Simulation summary

Task: estimate the r2SCAN+D3(BJ) result for C₄H₅BrN₂O (P-1, no. 2) (at a pressure of 4 GPa) (remark: without LO-TO splitting).
Answer: highest phonon wavenumber at q = 0 (without LO–TO splitting) 3628 1/cm

Q: What does mTASK give for PbGeSi (P-3m1) (-1.2% biaxial strain in the (0001) plane)?
A: The near-Fermi-level density of states (DOS, window half-width ≈ 0.2 eV) is 0.337 states/eV per atom.